[PBEsol] amorphous SiO2 surface model (OH coverage = 4.1 nm⁻²), band of the bend of OH bonded to Si (mixed with the bend of OH bonded to Ru and Si; Si-O stretch of OH bonded to Si; the higher in wavenumber of 2 such; one mode per cell) at the reacting site before the step O-H* + O-Ru(C5H5)* → (O)2Ru* + CpH (earlier: RuCp2 binds at O-H and loses Cp as CpH), 1.5 nm² surface cell (remark: not checked against measurements; one small patch, and a learned potential made the glass; rough, from few k-points): absolute IR intensity A per cell (E ∥ surface, both directions summed) = 63 km/mol
[PBEsol] Si(111) with a full monolayer of OH groups in on-top sites, band of the rock of CH3 bonded to Si (the 3rd highest in wavenumber of 3 such; one mode per cell) at the reacting site after the step O-H* + SiMe3(NMe2) → O-SiMe3* + HNMe2, 1.2 nm² surface cell (remark: not checked against measurements; an idealized termination; the product may have lower forms): integrated IR absorption intensity per cell, polarised along the surface normal = 0.0 km/mol
[PBEsol] Ru(0001), with a quarter layer of O in hcp hollows (2×2), band of the C-H stretch of CH2 bonded to C and two Ru (the lower in wavenumber of 2 such; one mode per cell) at the reacting site after the step ZnEt2 → ZnEt* + Et*, 1.0 nm² surface cell (remark: not checked against measurements; the product may have lower forms): integrated IR absorption intensity per cell, polarised along the surface normal = 1.8 km/mol
[rev-vdW-DF2] amorphous InGaZnO4 surface model (OH coverage = 6.9 nm⁻²), band of the symmetric Al-C stretch of CH3 bonded to Al (mixed with the rock of CH3 bonded to Al; one mode per cell) at the reacting site before the step O-H* + O-AlMe2* → (O)2AlMe* + CH4 (earlier: AlMe3 monomer binds at O-H and loses Me as CH4), 1.2 nm² surface cell (remark: not checked against measurements; one small patch, and a learned potential made the glass): integrated IR absorption intensity per cell, polarised along the surface normal = 1.5 km/mol
[rev-vdW-DF2] hydroxylated monoclinic HfO2(-111) with terminal and bridging OH densities of 2.3 and 2.3 nm⁻² respectively, band of the Ta-O stretch of O bonded to Hf and Ta (one mode per cell) at the reacting site after the step O-H* + TaCl5 → O-TaCl4* + HCl, 1.3 nm² surface cell (remark: not checked against measurements; the product may have lower forms): integrated IR absorption intensity per cell, polarised along the surface normal = 26 km/mol